First-principles data

formula  method  remark  result
Si-Zr-O-N glass (cation ratio Si:Zr = 91:9, N/(N+O) = 0.39)  r2SCAN+rVV10  a learned potential made the glass  mean Born charge (N) -2.22 e; mean Born charge (O) -1.87 e; mean Born charge (Si) 3.26 e; mean Born charge (Zr) 4.18 e
As–Sb–Se glass (17 at.% As, 33 at.% Sb and 50 at.% Se)  r2SCAN+rVV10  a learned potential made the glass  mean Born charge (As) 0.44 e; mean Born charge (Sb) 2.95 e; mean Born charge (Se) -2.10 e
amorphous Si8Se78Te14  r2SCAN+rVV10  a learned potential made the glass  mean Born charge (Se) -0.39 e; mean Born charge (Si) 2.45 e; mean Born charge (Te) 0.78 e
Si0.55B0.45Ox glass  r2SCAN+rVV10  a learned potential made the glass  mean Born charge (B) 2.25 e; mean Born charge (O) -1.57 e; mean Born charge (Si) 3.24 e
Ge–Te–Se glass (14 at.% Ge, 46 at.% Te and 40 at.% Se)  r2SCAN+rVV10  a learned potential made the glass  mean Born charge (Ge) 2.56 e; mean Born charge (Se) -1.29 e; mean Born charge (Te) 0.34 e
amorphous Si70Al22Zr8 oxynitride with 44% N  r2SCAN+rVV10  a learned potential made the glass  mean Born charge (Al) 2.81 e; mean Born charge (N) -2.29 e; mean Born charge (O) -1.97 e; mean Born charge (Si) 3.26 e; mean Born charge (Zr) 4.51 e
Zr0.58Al0.42Ox glass  r2SCAN+rVV10  a learned potential made the glass  mean Born charge (Al) 2.96 e; mean Born charge (O) -2.31 e; mean Born charge (Zr) 5.01 e
Zn0.42Ga0.3Sn0.14W0.14Ox glass  r2SCAN+rVV10  a learned potential made the glass  mean Born charge (Ga) 3.05 e; mean Born charge (O) -2.00 e; mean Born charge (Sn) 3.98 e; mean Born charge (W) 5.33 e; mean Born charge (Zn) 2.22 e
Nb0.35Al0.07Te0.58Ox glass  r2SCAN+rVV10  a learned potential made the glass  mean Born charge (Al) 3.45 e; mean Born charge (Nb) 6.11 e; mean Born charge (O) -2.30 e; mean Born charge (Te) 4.35 e
AlHfOx glass (Al:Hf = 78:22)  r2SCAN+rVV10  a learned potential made the glass  mean Born charge (Al) 2.85 e; mean Born charge (Hf) 4.54 e; mean Born charge (O) -2.01 e
HfMgOx glass (Hf:Mg = 84:16)  r2SCAN+rVV10  a learned potential made the glass  mean Born charge (Hf) 4.93 e; mean Born charge (Mg) 2.19 e; mean Born charge (O) -2.44 e
Si0.7B0.15Y0.15Ox glass  r2SCAN+rVV10  a learned potential made the glass  mean Born charge (B) 2.19 e; mean Born charge (O) -1.69 e; mean Born charge (Si) 3.26 e; mean Born charge (Y) 3.50 e
Ge–As–Se glass (32.5 at.% Ge, 10 at.% As and 57.5 at.% Se)  r2SCAN+rVV10  a learned potential made the glass  mean Born charge (As) 0.74 e; mean Born charge (Ge) 2.28 e; mean Born charge (Se) -1.40 e
amorphous Ge35Sb14Se29Te22  r2SCAN+rVV10  a learned potential made the glass  mean Born charge (Ge) 2.16 e; mean Born charge (Sb) 2.36 e; mean Born charge (Se) -2.27 e; mean Born charge (Te) -1.95 e
amorphous Si85Y9Al6 oxynitride with 37% N  r2SCAN+rVV10  a learned potential made the glass  mean Born charge (Al) 2.69 e; mean Born charge (N) -2.21 e; mean Born charge (O) -1.88 e; mean Born charge (Si) 3.24 e; mean Born charge (Y) 3.54 e
Si0.74Li0.2Ca0.06Ox glass  r2SCAN+rVV10  a learned potential made the glass  mean Born charge (Ca) 2.30 e; mean Born charge (Li) 1.04 e; mean Born charge (O) -1.63 e; mean Born charge (Si) 3.14 e
zinc indium oxide glass (Zn0.68In0.32O1.16)  r2SCAN+rVV10  a learned potential made the glass  mean Born charge (In) 3.17 e; mean Born charge (O) -2.11 e; mean Born charge (Zn) 2.11 e
As–Te–Se glass (25 at.% As, 15 at.% Te and 60 at.% Se)  r2SCAN+rVV10  a learned potential made the glass  mean Born charge (As) 1.86 e; mean Born charge (Se) -0.95 e; mean Born charge (Te) 0.73 e
Ta0.58Y0.37Hf0.05Ox glass  r2SCAN+rVV10  a learned potential made the glass  mean Born charge (Hf) 5.23 e; mean Born charge (O) -2.38 e; mean Born charge (Ta) 5.62 e; mean Born charge (Y) 4.04 e
Ta0.73Hf0.19La0.08Ox glass  r2SCAN+rVV10  a learned potential made the glass  mean Born charge (Hf) 5.29 e; mean Born charge (La) 4.55 e; mean Born charge (O) -2.46 e; mean Born charge (Ta) 5.92 e
Ge–S glass (39 at.% Ge and 61 at.% S)  r2SCAN+rVV10  a learned potential made the glass  mean Born charge (Ge) 2.44 e; mean Born charge (S) -1.56 e
Sn–Ge–Te–Se glass (11 at.% Sn, 24 at.% Ge, 27 at.% Te and 38 at.% Se)  r2SCAN+rVV10  a learned potential made the glass  mean Born charge (Ge) 2.34 e; mean Born charge (Se) -1.88 e; mean Born charge (Sn) 3.02 e; mean Born charge (Te) -0.64 e
Si0.61B0.39Ox glass  r2SCAN+rVV10  a learned potential made the glass  mean Born charge (B) 2.27 e; mean Born charge (O) -1.59 e; mean Born charge (Si) 3.25 e
zinc indium tin oxide glass (Zn0.48In0.39Sn0.13O1.325)  r2SCAN+rVV10  a learned potential made the glass  mean Born charge (In) 3.25 e; mean Born charge (O) -2.12 e; mean Born charge (Sn) 3.99 e; mean Born charge (Zn) 2.14 e
Al0.6La0.34Ta0.06Ox glass  r2SCAN+rVV10  a learned potential made the glass  mean Born charge (Al) 2.72 e; mean Born charge (La) 4.01 e; mean Born charge (O) -2.12 e; mean Born charge (Ta) 5.18 e
Si0.62Al0.2B0.12P0.06Ox glass  r2SCAN+rVV10  a learned potential made the glass  mean Born charge (Al) 2.69 e; mean Born charge (B) 2.25 e; mean Born charge (O) -1.60 e; mean Born charge (P) 3.49 e; mean Born charge (Si) 3.21 e
Zr-Al-Hf-Y-O-N glass (cation ratio Zr:Al:Hf:Y = 47:31:11:11, N/(N+O) = 0.12)  r2SCAN+rVV10  a learned potential made the glass  mean Born charge (Al) 2.93 e; mean Born charge (Hf) 4.74 e; mean Born charge (N) -2.94 e; mean Born charge (O) -2.40 e; mean Born charge (Y) 3.91 e; mean Born charge (Zr) 4.89 e
amorphous Hf51La29Sc20 oxynitride with 50% N  r2SCAN+rVV10  a learned potential made the glass  mean Born charge (Hf) 4.46 e; mean Born charge (La) 4.25 e; mean Born charge (N) -3.32 e; mean Born charge (O) -2.74 e; mean Born charge (Sc) 3.64 e
Ge–Sb–Te–Se glass (31 at.% Ge, 7 at.% Sb, 32 at.% Te and 30 at.% Se)  r2SCAN+rVV10  a learned potential made the glass  mean Born charge (Ge) 2.25 e; mean Born charge (Sb) 2.63 e; mean Born charge (Se) -1.81 e; mean Born charge (Te) -1.08 e
Al0.74Si0.26Ox glass  r2SCAN+rVV10  a learned potential made the glass  mean Born charge (Al) 2.76 e; mean Born charge (O) -1.76 e; mean Born charge (Si) 3.15 e
Si-B-O-N glass (cation ratio Si:B = 58:42, N/(N+O) = 0.47)  r2SCAN+rVV10  a learned potential made the glass  mean Born charge (B) 2.04 e; mean Born charge (N) -2.05 e; mean Born charge (O) -1.76 e; mean Born charge (Si) 3.24 e
amorphous In75Zn25 oxide  r2SCAN+rVV10  a learned potential made the glass  mean Born charge (In) 3.22 e; mean Born charge (O) -2.15 e; mean Born charge (Zn) 2.12 e